Simulation summary

| Formula | Space group | Case | Functional | Theoretical electronic band gap [eV] | lab value |
|---|---|---|---|---|---|
| In3AlAs2Sb2 (11-20) surface | P3m1, no. 156 | 6.6 Å film | HISS+SOC | 1.39 | - |
| Y2Ge3N4O3 | P-421m, no. 113 | - | r²SCAN+D3(BJ) | 2.99 | - |
| CeAl (110) surface | Cmcm, no. 63 | 14.4 Å film | PBEsol | 0.00 | - |
| CsCo2S2 | I4/mmm | (101) surface, 10.7 Å film | MVS | 0.00 | - |
| Y4Ga2O | I4/mmm | (100) surface, 11.2 Å film | HISS+SOC | 0.00 | - |
| Ba2SbAs | Cm | - | PBEsol | 0.00 | - |
| Y5SiSe5 (100) surface | C2/m, no. 12 | 12.1 Å film | HSE06 | 0.00 | - |
| SrCaIrPtSn4 | Amm2, no. 38 | - | BLYP | 0.00 | - |
| epsilon-FeSi | P213, no. 198 | - | HSE06 | 1.49 | band gap 0.06 eV (B20, approximate value) |
| RbKBa4Bi2O10 | C2/m, no. 12 | - | PBEsol | 1.56 | - |
| Cs3TaS2Se2 | Fmm2 | - | DD-r²SCANH | 4.44 | - |
| BeZn3SeTe3 (010) surface | Cm, no. 8 | 8.3 Å film | HISS | 3.24 | - |
| PdAg3 | Pmmn | (100) surface, 4.7 Å film | TASK | 0.00 | - |
| Mn3FeCoGe3 | P6322, no. 182 | - | PBEsol | 0.00 | - |
| Hf3Rh2NiGa3 (10-10) surface | P-62m, no. 189 | 18.4 Å film | HSE12s | 0.00 | - |
| MnPd4Al5 | P4/mmm | (110) surface, 6.4 Å film | PBEsol | 0.00 | - |
| Sc4Ir2Si (11-20) surface | R-3m, no. 166 | 11.3 Å film | HSE06 | 0.00 | - |
| YScAsTe (11-20) surface | R3m, no. 160 | 6.0 Å film | HSE06 | 0.00 | - |
| PdAu2Al6 (001) surface | Immm, no. 71 | 12.6 Å film | HSE06 | 0.00 | - |
| Pd6Au5Al (001) surface | Immm, no. 71 | 18.7 Å film | BEEF-vdW | 0.00 | - |
| Y10FeNiTe8 | P4/m, no. 83 | - | vdW-DF3-opt2 | 0.00 | - |
| ScGe (001) surface | Pnma, no. 62 | 8.1 Å film | r²SCAN+SOC | 0.00 | - |
| TaNb4 (001) surface | I4/m, no. 87 | 4.9 Å film | r²SCAN | 0.00 | - |
| KTlSe3 (110) surface | Cmc21, no. 36 | 18.0 Å film | HISS+SOC | 1.60 | - |